An erbium substitutional on zinc in zinc blende ZnS was studied in HSE06, where its distance from the Er atom to its nearest neighbour, S (charge +1) equals 2.55 Å and its displacement of the Er atom from the lattice site (charge +1) equals 0.10 Å.